DFT results

## Sc3In2N5 (I4/mmm)
SevenNet-l3i5 (machine-learned potential) results
K0: 191 GPa

## trigonal MoNbCN (P3m1, trigonal)
SevenNet-0 (machine-learned potential) results
K0: 326 GPa

## CoNiGeSi (Pmn21)
MACE-MPA-0 (machine-learned potential) results
K0: 161 GPa

## hexagonal CuCo (P6_3/mmc, hexagonal)
MEAM (force field) results
K0: 197 GPa

## Au2AlGa3 (Pn-3m)
SevenNet-l3i5 (machine-learned potential) results
K0: 76 GPa

## rock-salt TiN (Fm-3m)
r2SCAN meta-GGA results
K0: 297 GPa
lab value: bulk modulus 270 GPa (polycrystal, 298 K)

## cubic ZrBaO3
GGA-PBEsol results
K0: 163 GPa

## trigonal Bi2SrO6 (P-31m, trigonal)
SevenNet-l3i5 (machine-learned potential) results
K0: 67 GPa

## Na4BaS2I2 (P4/mmm)
GGA-PBEsol results
K0: 20 GPa

## triclinic ZnHgCd3Te5 (P1, triclinic)
Stillinger-Weber (force field) results
K0: 45 GPa

## tetragonal Zr2Hf2Si3GeO16 (P-4m2, tetragonal)
SevenNet-0 (machine-learned potential) results
K0: 204 GPa

## HfWO4 (Cmmm)
GGA-PBEsol results
K0: 254 GPa

## CdZrO3 (R32)
MACE-MPA-0 (machine-learned potential) results
K0: 129 GPa

## tetragonal AlLiS2 (I-42d, tetragonal)
PET-OMAD-S (machine-learned potential) results
K0: 46 GPa

## cubic Ti4CaBa3O12 (Im-3m, cubic)
r2SCAN meta-GGA results
K0: 184 GPa

## rhombohedral HfZnO3 (R3c, rhombohedral)
MACE-MPA-0 (machine-learned potential) results
remark: doubtful
K0: 187 GPa

## hexagonal NbMnC2 (P6_3/mmc, hexagonal)
MACE-MPA-0 (machine-learned potential) results
K0: 296 GPa

## monoclinic AlYLa2O6 (P2_1, monoclinic)
SevenNet-0 (machine-learned potential) results
K0: 104 GPa

## rhombohedral Pb2Cd3MgO8 (R-3m, rhombohedral)
MACE-MPA-0 (machine-learned potential) results
K0: 114 GPa

## monoclinic Al5Ni (P2/m, monoclinic)
PET-OMat-S (machine-learned potential) results
K0: 98 GPa

## cubic Sc4As3P (Pm-3m, cubic)
DFT-LDA results
K0: 101 GPa

## rhombohedral InScN2 (R-3m, rhombohedral)
PET-OMat-S (machine-learned potential) results
K0: 176 GPa

## rhombohedral SnIn3Au2 (R3m, rhombohedral)
PET-OMAD-S (machine-learned potential) results
K0: 68 GPa

## tetragonal Pt2Ni4FeMn (I4/mmm, tetragonal)
PET-OMat-S (machine-learned potential) results
K0: 172 GPa

## triclinic BPSO3 (P1, triclinic)
GGA-PBEsol results
K0: 54 GPa

## rhombohedral Pd2Co5 (R-3m, rhombohedral)
EAM (force field) results
K0: 177 GPa

## monoclinic TiSiN2O (P2_1, monoclinic)
SevenNet-l3i5 (machine-learned potential) results
K0: 112 GPa

## cubic Na3KH4 (Pm-3m, cubic)
PBEsol+D3 results
K0: 19 GPa

## TaNbCN (Pmm2)
PET-MAD-S 1.6 (machine-learned potential) results
K0: 258 GPa

## TiV3Co3PdSi4 (Pm)
SevenNet-l3i5 (machine-learned potential) results
K0: 187 GPa

## monoclinic Cu2PdPt (C2/m, monoclinic)
GGA-PBE results
K0: 173 GPa

## trigonal Sn3CuAu2 (P-3m1, trigonal)
PET-OMAD-S (machine-learned potential) results
K0: 85 GPa